rutile O2Sn, point defect Zn_Sn, charge +1, spin 3/2, about Cs symmetry, nucleus: Sn with 6 O at 2.02 to 2.18 Å, 3.7 Å from the atom with the most spin, mean of 2 alike
functional: HSE06
remark: a lower, rearranged state exists; the isotropic part lacks core polarization
smallest-magnitude ¹¹⁹Sn A-tensor principal component: 44.3 MHz
¹¹⁹Sn HFC tensor principal value (second largest in magnitude): 46.1 MHz
largest-magnitude ¹¹⁹Sn A-tensor principal component: 51.2 MHz